{"compound": "Si", "system": "Zn_Si–Fe_i, charge -1, spin 3/2, about C3v symmetry, nucleus: Si with 3 Si at 2.34 to 2.37 Å, 1 Zn at 2.42 Å and 1 Fe at 2.65 Å, 2.65 Å from the atom with the most spin, mean of 3 alike", "method": "PBEsol on HSE06 geometries", "remark": "the isotropic part lacks core polarization", "²⁹Si isotropic hyperfine coupling constant [MHz]": -15.2, "silicon-29 dipolar hyperfine coupling constant (A∥ − A_iso)/2 [MHz]": -2.90}